Calculated properties

crystal  symmetry  system  method  remark  result
substrate-free Hf₀.₅Zr₀.₅O₂ film 2 cation layers thick, cut parallel to the (101) plane of the tetragonal P42/nmc crystal  -  indexed using lattice parameters 3.6, 3.6 and 5.2 Å, Hf planes alternating with Zr planes, 4 exchange(s) of type O → 2 F per 45 Å² on each of the two surfaces  one-shot HSE06 on r2SCAN+rVV10 orbitals and geometries  not checked against measurements  bulk energy of the parent phase with respect to monoclinic P21/c bulk 125.9 meV per cation
gas-phase dissociative ionization e⁻ + SnMe(NH2)2 → SnMe(NH2) + NH2⁺ + 2 e⁻  -  -  ωB97M-V//ωB97X-D3(BJ)  not checked against measurements  Eth (thermochemical, 0 K) 12.71 eV
product complex of the gas-phase oxygen transfer RhCp + N2O → RhOCp + N2  -  in the S = 1 spin state  PW6B95-D3(BJ)//ωB97X-D3(BJ)  not checked against measurements  298 K enthalpy referenced to the isolated reactants -224.0 kJ/mol
gas-phase reaction ScCp3 + HF → ScCp2F + CpH  -  -  PBE0-D3(BJ)  not checked against measurements; the reactants first form a complex; the barrier from the reactants' complex may be much higher  one-step enthalpic barrier at 298 K, measured from the isolated reactants -59.2 kJ/mol; ΔS_act at 298 K, 1 bar (one step, reactants at infinite separation) -135 J/(mol K)
gas-phase reaction SeF2 + H2O → SeF(OH) + HF  -  -  r2SCAN-D4//PBE0-D3(BJ)  not checked against measurements; the barrier from the reactants' complex may be much higher  one-step enthalpic barrier at 298 K, measured from the isolated reactants 82.1 kJ/mol
C vacancy in a stack of monoclinic HfO2(001) between Ti3AlC(001) electrodes  -  2.0 Å deep in the electrode from interface 1, site with 6 Ti nearest neighbours, areal density 7.5×10¹³ cm⁻²  HSE06  one site in one model; run without spin; only its sign was checked against measurements  shift of the metal/oxide barrier for electrons (positive toward higher effective work function) 0.02 eV
Al(CH₃CH(CH₂)CH₃)(CH₂CHCH₂) on the Al/Rh-terminated RhAl(110) surface  -  -  rev-vdW-DF2  -  net adsorbate charge (Bader partitioning of the electron density) 0.65 e; ΔΦ (after minus before adsorption) at one adsorbate per 1.01 nm² -0.56 eV; top harmonic vibrational frequency of the adsorbed species 3077 cm-1
gas-phase ion-pair formation e⁻ + RhCp(CO)(OH2) → RhCp(CO)⁻ + H2O⁺ + e⁻  -  -  r2SCAN-D4//ωB97X-D3(BJ)  not checked against measurements  Eth (thermochemical, 0 K) 11.54 eV
aqueous-phase [B(H₃SiO₄)(OH)₂]  -  trigonal planar, singlet, ligand bound by 1 O, protonated at O ×3; ligand, in any protonation state: silicate  ωB97M-V/SMD//B3LYP-D4 with no outer waters  -  B IAO atomic charge 0.99 e; H₃SiO₄ ligand charge (IAO) -0.36 e; average net charge per OH⁻ ligand from IAO population analysis -0.32 e; intrinsic atomic orbital (IAO) charge of the most positive hydrogen 0.428 e
O vacancy in the vicinity of the a-InGa₃Zn₂O₈/a-HfO₂ interface  -  1.0 Å into the amorphous HfO2 from interface 1, total charge +2, reaction: H in the O vacancy + H on a nearby anion → the vacancy + H2  HSE06  one path at one site in one model; the H2 is bound to the site; the end is hardly a minimum; the reactants have a lower arrangement; not checked against measurements  reaction energy ΔEr (EFS − EIS) 0.58 eV
gas-phase reaction SiH2Cl2 + NH3 → SiH2Cl(NH2) + HCl  -  -  transition-state theory on ωB97M-V//PBE0-D3(BJ)  not checked against measurements; the barrier from the reactants' complex may be much higher  log10(k_obs/s⁻¹) under pseudo-first-order conditions, 100 Pa co-reactant, 200 °C -2.2; log10(k_obs/s⁻¹) under pseudo-first-order conditions, 100 Pa co-reactant, 300 °C -1.4; log10(k_obs/s⁻¹) under pseudo-first-order conditions, 100 Pa co-reactant, 400 °C -0.8
Ge–Ge bond rupture on OH⁻ attack in aqueous medium (germanium represented by the cluster GeH(GeH₃)F–GeH₃)  -  3 extra explicit H2O, [etchant] = 1 M, associative pathway  ωB97M-V/C-PCM//B3LYP-D4  this method missed its lab check; no saddle was found, so a constrained structure stands in for it  relative Gibbs energy of TS1 (Ge-O formation, 25 °C, separated reactants taken as zero) 35.4 kJ/mol; Gibbs free energy of TS2 (Ge–Ge bond cleavage) relative to the separated reactants at 25 °C 53.0 kJ/mol
HfO₂(1̄11) (monoclinic, chlorinated surface, 9.2 Cl/nm²)  -  reaction HfI3* + Cl* → Hf vacancy + HfClI3(g) at a top Hf atom (originally bonded to 4 O and 3 Cl), A = 1.31 nm² per surface cell  RPBE//r2SCAN+rVV10  not checked against measurements; includes the strain of a crowded layer; may include a rearrangement of the surface  etch product desorption energy -0.16 eV
GaN  P63mc  ordered alloy with Sc on 1 of 2 Ga sites, wurtzite structure, neutral GaScN2 cell of symmetry P3m1, Sc fills whole (0001) planes, in tension along [0001], other stresses relaxed  PBEsol  -  σ_true (tension, ε = 15%) 24.4 GPa; σ_true (tension, ε = 17.5%) 26.5 GPa; σ_true (tension, ε = 20%) 27.0 GPa; σ_true (tension, ε = 21.2%) 26.6 GPa; σ_true (tension, ε = 22.5%) 25.9 GPa
Si(CH₃)₂(CHCH₂) adsorbed on the Al-terminated θ-CuAl₂(001) surface  -  -  rev-vdW-DF2  this method missed its lab check  E_form (ref. CH₄(g), SiH₄(g), H₂(g)) 1.62 eV
cleavage of iodine from surface-bound SiI₃N(CH₃)₂, with SiI₂N(CH₃)₂ and I both staying adsorbed, on TaSi₂(101̄2) terminated by silicon  -  -  harmonic transition-state theory on RPBE//rev-vdW-DF2  the surface itself rearranges  log10 of the site-normalized backward rate constant in s⁻¹ at unit coverages, 300 °C -2.0
c-BAs  -  aluminum at an interstitial site (Alᵢ)  HSE06  a lower state may be missing; a less sure level; this method missed its lab check on levels  zero-phonon line energy E_ZPL for capture of a hole by the defect with charge +1 0.95 eV; lattice reorganization energy λ (h⁺ capture, initial q = +1) 0.03 eV; Eem (radiative h⁺ capture, initial charge +1) 0.92 eV; full width at half maximum of the emission band at 300 K for hole capture at charge +1 0.09 eV
zinc-blende AlAs  F-43m  vacancy of As next to interstitial H, in its lowest form at each charge  HSE06  not checked against measurements  ΔEf (q = -1, EF = E_VBM) at a hydrostatic volume change ΔV/V0 = -1.5% -136 meV; ΔEf (q = -1, EF = E_VBM) at a hydrostatic volume change ΔV/V0 = +1.5% 122 meV; change in defect formation energy at -1% strain under uniaxial stress along [110] for charge state -1, most favorable orientation, Fermi level at the VBM -186 meV; change in defect formation energy at +1% strain under uniaxial stress along [110] for charge state -1, most favorable orientation, Fermi level at the VBM -63 meV
Si substituting for Ni at the (101) twin boundary in MnP-type NiSi  -  one antisite atom per 1.01 nm²  RPBE  not checked against measurements; the fracture surfaces are metastable  ΔW_sep per antisite atom (Rice-Wang, negative for embrittlement), antisite atom at its as-cleaved position -0.69 eV
oxygen vacancy defect in a monoclinic-phase HfO₂(010) capacitor with top and bottom TiN(001) electrodes and 7.5 more oxygen atoms per nm²  -  interface #2, 7.0 Å from the electrode's outermost atomic layer, in the monoclinic phase of HfO₂, CN = 4 (Hf), 9.4×10¹³/cm²  r2SCAN  one site in one model; only metastable here; not checked against measurements  defect formation energy for electrons exchanged with the electrode Fermi level, with respect to O₂ molecules 6.74 eV; E_scav of this O onto an interior N site of the electrode, that N pushed towards or into the interface (negative = favourable) 6.04 eV; ΔE_scav for O from this site into a N vacancy already present in the electrode (< 0 favourable) 1.55 eV; ΔE(O: this site → nearer interface), negative if favorable 4.43 eV
Al at the Σ9 (114)[1-10] symmetric tilt grain boundary in fcc Cu  -  substituting for Cu, 0.92 solute atoms per nm²  LAK + Landauer transport  the same calculation in r2SCAN missed its lab check on pure metals' clean boundaries; a lower structure may exist; may not be converged  ΔγGB (specific resistance change from the clean GB) 0.015 fΩ m²; Sharvin-corrected specific resistance 0.137 fΩ m²; mean electron reflectance 13.4 %; G/A (Landauer) 0.9780 ×10¹⁵ S/m²
β-Ga2O3 (C2/m) with Ta on 4.17% of the Ga sites (1.6×10²¹ cm⁻³)  -  periodic array of neutral dopants, site beside 6 O, at the undoped r2SCAN lattice  r2SCAN  the same calculation in HSE06 missed its lab check  spin–orbit coupling (SOC) correction to the optical mass for rigid-band filling of the pure host to the same electron density 0.0 %
GaAs (F-43m) with Cd on 3.7% of the Ga sites (8.1×10²⁰ cm⁻³)  -  periodic array of neutral dopants, at the undoped r2SCAN lattice, no spin-orbit coupling  LAK on r2SCAN geometries  not checked against measurements  doped-to-undoped band velocity ratio at the Fermi surface, corrected for supercell band folding 0.96; spectral weight of the band crossing EF after unfolding 81 %; site-projected band weight on Cd (Fermi surface) 5.8 %; Fermi-surface band character from the original atom on the dopant site, before substitution 1.1 %
non-crystalline HfF₄  -  ligand transfer F* + AlCl(CH3)2 → Cl* + AlF(CH3)2, which hands Cl to a top Hf atom (originally bonded to 6 F), A = 1.39 nm² per surface cell  r2SCAN+rVV10  not checked against measurements; a ligand has nearly transferred in the adsorbed state; one site of one small amorphous model  adsorption energy E_ads prior to reaction, with negative values for exothermic adsorption -1.83 eV